Simulation summary

[harmonic transition-state theory on RPBE//rev-vdW-DF2] conversion of adsorbed 1,3-cyclohexadiene into cyclo[CH2CHCHCHCHCH]* and H* on Mo(110) precovered with 3.6 N(CH3)2/nm², 1.12 nm² cell, chd: 1,3-cyclohexadiene (remark: the layer rearranges into a higher form than its reference, and a lower one may exist; may be too fast, as any rise to the separated fragments isn't counted; the reactant is unbound in this method, so this means little): log10 of the forward rate constant in s⁻¹ (200 °C) = 10.7, log10 of the forward rate constant in s⁻¹ (300 °C) = 11.2, log10 of the forward rate constant in s⁻¹ (400 °C) = 11.5